Simulation summary

CuEuCeTeSe2 (Cmcm, #63) was studied in r2SCAN+rVV10, where its V/N equals 27.6 Å3/atom.

Within DFT (r2SCAN), Sr2Rh4PtSn3 (P-4m2) is found to have a hyperbolic window width of 0.00 eV and a mean imaginary dielectric constant ε₂ due to interband transitions at wavelengths of 800 to 2500 nm of 39.

Within DFT (r2SCAN), HgAg2Cs3F9 (P-3m1, #164) is found to have a density of states at the Fermi energy including spin-orbit interaction of 0.09 per eV per atom.

AlNi6Mn (P4/mmm, #123) was studied in DFT (r2SCAN), where its reflectance at a wavelength of 450 nm equals 62 %, its reflectance at a wavelength of 550 nm equals 64 %, its reflectance at a wavelength of 633 nm equals 63 % and its reflectance at a wavelength of 650 nm equals 63 %.

Pt3Ge2 (Pnma) was studied in DFT (r2SCAN), where its Pt 5d electron count per atom (filled states) equals 9.0, its normalized first moment of the occupied Pt 5d projected density of states about E_F equals -3.81 eV, its Ge 4s electron count per atom (filled states) equals 1.5, its normalized first moment of the occupied Ge 4s projected density of states about E_F equals -9.55 eV, its Ge 4p electron count per atom (filled states) equals 2.7 and its normalized first moment of the occupied Ge 4p projected density of states about E_F equals -4.74 eV.

Within DFT (r2SCAN), TaV2Mo (P4/mmm) is found to have a Ta 5d electron count per atom (filled states) of 4.1, a normalized first moment of the occupied Ta 5d projected density of states about E_F of -1.89 eV, a V 3d electron count per atom (filled states) of 3.9, a normalized first moment of the occupied V 3d projected density of states about E_F of -1.45 eV, a Mo 4d electron count per atom (filled states) of 5.4 and a normalized first moment of the occupied Mo 4d projected density of states about E_F of -2.09 eV.

Y6CoSe5 (C2/m) was studied in DFT (r2SCAN), where its net magnetic moment μ equals 0.08 μB per atom.

EuCeP2 (R-3m, #166) was studied in r2SCAN+rVV10, where its magnetic moment on the cerium atom equals 0.32 μB, its magnetic moment on the europium atom equals 6.60 μB and its magnetic moment on the phosphorus atom equals -0.07 μB.

Within r2SCAN+rVV10, C10H10ClN3O2S (P-1) is found to have a mean Bader charge on carbon atoms of 0.24 e, a mean Bader charge on hydrogen atoms of 0.10 e, a mean Bader charge on oxygen atoms of -0.52 e, a mean Bader charge on nitrogen atoms of -0.73 e, a mean Bader charge on sulfur atoms of 0.19 e and a mean Bader charge on chlorine atoms of -0.32 e.

Within DFT (r2SCAN), perovskite strontium tantalum oxynitride is found to have a Ta 5d electron count per atom (filled states) of 2.5, a VBM-referenced center of mass of the occupied Ta 5d partial DOS of -4.54 eV, an O 2p electron count per atom (filled states) of 5.0, a VBM-referenced center of mass of the occupied O 2p partial DOS of -4.39 eV, a N 2p electron count per atom (filled states) of 4.4 and a VBM-referenced center of mass of the occupied N 2p partial DOS of -1.82 eV.

MoMg2Li3O6 (C2/m, #12) was studied in r2SCAN+U, where its net magnetic moment μ equals 0.00 μB per atom.

Within DFT (r2SCAN), Y7SiS5 (Cmcm, #63) is found to have a mean Bader atomic volume of yttrium of 17.0 Å3, a mean Bader atomic volume of silicon of 37.0 Å3 and a mean Bader atomic volume of sulfur of 27.0 Å3.